Calculated properties

defect-spinel aluminium sulphide; DFT-HSE06; computed energy band gap 2.59 eV [measured: Al2S3 (wurtzite): band gap = 4.1 eV (298 K)]
V2I5Br (Pmmn); DFT-HSE06; computed direct band gap 1.17 eV
silver scandium telluride (AgScTe2) (P-42_1m, no. 113); DFT-HSE06; cell volume per atom 26.8 A^3/atom
calcium titanium tantalum nitride (Ca6Ti3Ta5N14) (R-3m, no. 166); DFT-r2SCAN; B0 220 GPa
titanium oxide (Ti6O) (P-31c, no. 163); DFT-r2SCAN; net magnetic moment μ 0.00 μB per atom
CsCuO2 (I41/amd); r2SCAN+U; computed energy band gap 1.60 eV
V2Mn5Co2Al3 (Immm), (101) surface; DFT-r2SCAN; electron work function 3.81 eV
LiGaGe2As4 (I-42m, no. 121); DFT-r2SCAN; B0 58 GPa